DFT results

## Th₂O₂NF (R3̄m)
r²SCAN results
magnetic moment per atom: 0.0 μB per atom

## Ta₆NbAl (Pm3̄)
r²SCAN results
enthalpy of formation: -0.1 eV per atom

## YZrN₂ (R3̄m)
r²SCAN results
enthalpy of formation: -2.0 eV per atom

## MgRhSb (F-43m)
isotropic Eliashberg theory in r²SCAN results
isotropic Eliashberg Tc: 1.0 K

## MnPd2Cu (Fm-3m)
r²SCAN, from the Fermi surface results
average plasma frequency: 5.54 eV

## Zr₂HgN (P6₃/mmc)
phonons alone in r²SCAN, at 300 K results
r2SCAN electron mean free path at 300 K: 8.2 nm

## MgRhH (Pmma)
r²SCAN results
calculated density: 6.47 g/cc
energy relative to competing phases: 9 meV atom⁻¹
E_coh: 3.62 eV per atom
electronic DOS g(EF): 0.31 per eV per atom

## BiAsTe2S (P3m1)
r²SCAN+D4 results
calculated density: 6.50 g/cc

## NiHfS₂ (P6₃mc), temperature: 600, doping: 21
r²SCAN results
conductivity effective mass m*c at 600 K for an electron concentration of 10²¹ cm⁻³: 1.25 m0
complexity factor Nv*K* for n-type doping of 10²¹ carriers/cm³ at 600 K: 5.1
(S²σ)_max for electron doping along the highest-PF axis (CRTA, τ = 10 fs, T = 600 K): 71.8 μW/(cm K²)
conductivity mass for p-type doping of 10²¹ cm⁻³ at 600 K: 0.84 m0
hole complexity factor at 600 K and p = 10²¹ cm⁻³: 0.6
best-axis power factor S²σ at optimal hole doping at 600 K for a relaxation time of 10 fs: 13.8 μW/(cm K²)

## SrZnSn₂O₆ (R3)
r²SCAN results
cell volume per atom: 13 Å³ per atom

## RbCaRhH₆ (R3m)
r²SCAN results
cell volume per atom: 15 Å³ per atom

## Li₂NiRu₃Si₂ (P4̄m2)
r²SCAN results
calculated density: 7.75 g/cc
energy relative to competing phases: 47 meV atom⁻¹
E_coh: 4.91 eV per atom
electronic DOS g(EF): 0.72 per eV per atom

## Ba3MgGeN4 (Pnna)
perturbation theory (r²SCAN) results
high-frequency dielectric constant used as input to AMSET: 6.1

## RbAs₄O₆Br (R3m)
r²SCAN+rVV10 results
calculated density: 3.99 g/cc
energy relative to competing phases: 27 meV atom⁻¹
E_coh: 4.06 eV per atom

## RbHg2AsBr2 (P-4m2)
r²SCAN results
calculated density: 5.86 g/cc
energy relative to competing phases: 63 meV atom⁻¹
E_coh: 1.99 eV per atom

## LiGe (P2/m)
r²SCAN results
solar absorptance αs (flat surface): 29 %
−ε′/ε″ (633 nm): 1.21
reflectance at 633 nm: 67 %
daylight transmittance at a film thickness of 10 nm: 29 %
reflectance contrast between polarisations at 633 nm: 54 points
middle principal plasma frequency normalised by the highest: 0.81

## La₂SeF₄ (R3̄m)
r²SCAN results
calculated density: 6.10 g/cc
energy relative to competing phases: -17 meV atom⁻¹
E_coh: 6.01 eV per atom

## Hg₆(AsO₄)(BO₃) (R3)
r²SCAN results
cell volume per atom: 18 Å³ per atom

## TlBiTi₂O₆ (R3m)
HSE results
calculated min. direct gap: 2.22 eV
bandgap calculated with spin–orbit coupling (SOC): 2.03 eV

## CaHf(BO3)2 (R-3)
r²SCAN, of the electrons alone, at long wavelengths results
real part of the refractive index: 1.789
refractive index anisotropy (Δn): 0.124

## Cu₂AsPS₂ (C222₁)
r²SCAN results
calculated density: 4.54 g/cc
energy relative to competing phases: 75 meV atom⁻¹
E_coh: 3.52 eV per atom

## Sc2ZrAs (I-4)
r²SCAN results
enthalpy of formation: -0.8 eV per atom

## CsGeIBr₂ (Amm2)
r²SCAN+rVV10 results
calculated density: 4.39 g/cc

## GeBr2 (Pnma)
r²SCAN results
magnetic moment per atom: 0.0 μB per atom